crystal  method  remark  thermodynamic energy threshold E_thr at 0 K [eV]
gas-phase dissociative electron attachment e⁻ + Ge(NMe2) → Ge⁻ + NMe2  r2SCAN-D4//ωB97X-D3(BJ)  not checked against measurements  1.69
SH⁻ formation from gaseous Bi(SH)2 by electron-induced ion-pair dissociation, leaving Bi(SH)⁺  B2GP-PLYP-D3(BJ)//ωB97X-D3(BJ)  not checked against measurements  7.51
gas-phase dissociative electron attachment e⁻ + SiMe4 → SiMe3 + CH3⁻  B2GP-PLYP-D3(BJ)//ωB97X-D3(BJ)  not checked against measurements  3.90
gas-phase dissociative ionization e⁻ + Hf(MeCp)2Me → Hf(MeCp)Me + MeCp⁺ + 2 e⁻  ωB97M-V//ωB97X-D3(BJ)  not checked against measurements; spin-contaminated; a ground state's spin is unsure  12.69